Simulation summary

Mn₂Ga₅(100) surface (P4/mbm) by r2SCAN => γ_surf 1.03 J/m2